Computed values

rev-vdW-DF2 gives the reaction SiH2Cl2* → SiH2Cl* + Cl* on Co/Si-terminated CoSi(100) precovered with 2.6 acac per nm² (1.56 nm² cell, acac: acetylacetonate) (remark: the barrier may be too low, as DFT didn't follow the whole path) a transition-state Si–Cl bond length for the bond being broken of 2.62 Å, a magnitude of the imaginary frequency at the transition state in the rigid-slab approximation of 61 cm^-1, a net charge on the adsorbate at the saddle point (Bader partitioning) of -0.54 e and a ZPE correction to the forward barrier of -0.05 eV.